DFT results

| Formula | Space group | Method | Result |
|---|---|---|---|
| FePtSi | P63/mmc | DFT-LDA | near-Fermi-level density of states (DOS, window half-width ≈ 0.2 eV) 1.080 states/eV per atom; DOS spin polarization near EF -54.77 %; highest spin moment of any atom 2.086 Bohr magnetons |
| B3NAs2 | P3m1 | MS1 | near-Fermi-level density of states (DOS, window half-width ≈ 0.4 eV) 0.016 states/eV per atom |